Sc2Rh5GeB2 (P4/mbm) by r²SCAN => main component Vzz of the EFG tensor at Sc -2.06 ×10²¹ V/m², electric field gradient asymmetry η at the scandium nucleus 0.38, unsigned quadrupole coupling constant (QCC) of Sc 10.9 MHz, highest nuclear quadrupole resonance frequency of scandium 2.31 MHz, main component Vzz of the EFG tensor at Ge 6.22 ×10²¹ V/m², electric field gradient asymmetry η at the germanium nucleus 0.00